Calculated properties

Calculations on As1 Li1 S4 Zn1 in I-4, tetragonal with r2SCAN+rVV10 yield an incompressibility of 33 GPa.